When MgTaRu₂ (space group P4/mmm, No. 123) is calculated with r²SCAN, the bulk modulus B is 183 GPa.
We ran r²SCAN on Ti₃Zn₇ (space group C2/m, No. 12) and found that its bulk modulus B is 109 GPa.
When Ba2Fe3F10 (space group P21/c) is calculated with r2SCAN+U, the bulk modulus B is 67 GPa.
When La₂Rh₄Ge₃Sb (space group P-4m2, No. 115) is calculated with r²SCAN, the bulk modulus B is 136 GPa.